{"compound": "Ta3W2", "space_group": "I4/mmm", "method": "PBEsol", "density of states within about 0.2 eV of the Fermi level [states/eV per atom]": 0.854}
{"compound": "AlB2-type Zn2Sc", "method": "HSE12s", "density of states within about 0.2 eV of the Fermi level [states/eV per atom]": 0.510, "mean Fermi velocity [10⁵ m/s]": 6.350}
{"compound": "cubic ZnPt2Zr", "space_group": "Fm-3m", "method": "HSEsol", "density of states within about 0.2 eV of the Fermi level [states/eV per atom]": 0.386, "mean Fermi velocity [10⁵ m/s]": 8.422}
{"compound": "monoclinic KRbO6", "space_group": "C2/m", "method": "LDA", "density of states within about 0.2 eV of the Fermi level [states/eV per atom]": 1.529}